With DD-RSH-CAM with spin-orbit coupling, we obtain for 2H-BaNiO3 in P63/mmc a calculated excess of the smallest direct bandgap over the fundamental bandgap at the DD-RSH-CAM level of 0.00 eV.

With DD-RSH-CAM with spin-orbit coupling, we obtain for CaIn2P2 in P63/mmc a calculated excess of the smallest direct bandgap over the fundamental bandgap at the DD-RSH-CAM level of 0.08 eV.

Calculations on NaPb2BiO6 in R3 with DD-RSH-CAM with spin-orbit coupling yield a calculated excess of the smallest direct bandgap over the fundamental bandgap at the DD-RSH-CAM level of 0.61 eV.

With DD-RSH-CAM with spin-orbit coupling, we obtain for YAl3N4 in Cm a calculated excess of the smallest direct bandgap over the fundamental bandgap at the DD-RSH-CAM level of 0.57 eV.

Calculations on InGa2P3 in Cc with DD-RSH-CAM with spin-orbit coupling yield a calculated excess of the smallest direct bandgap over the fundamental bandgap at the DD-RSH-CAM level of 0.05 eV.

With DD-RSH-CAM with spin-orbit coupling, we obtain for Lu3SbO7 in Cmcm a calculated excess of the smallest direct bandgap over the fundamental bandgap at the DD-RSH-CAM level of 0.29 eV.

With DD-RSH-CAM with spin-orbit coupling, we obtain for Ag2CdSiTe3Se in Cm a calculated excess of the smallest direct bandgap over the fundamental bandgap at the DD-RSH-CAM level of 0.00 eV.

Calculations on stibnite Sb2S3 in Pnma with DD-RSH-CAM with spin-orbit coupling yield a calculated excess of the smallest direct bandgap over the fundamental bandgap at the DD-RSH-CAM level of 0.09 eV.